DFT results

RPBE against the same mixture predicts that YPtIn (space group P-62m, No. 189) (compare: mixture) has an energy above the competing-phase mixture (RPBE) of -63 meV atom⁻¹.

RPBE against the same mixture predicts that ZnBe5N4 (space group P3m1, No. 156) (compare: mixture) has an energy above the competing-phase mixture (RPBE) of 54 meV atom⁻¹.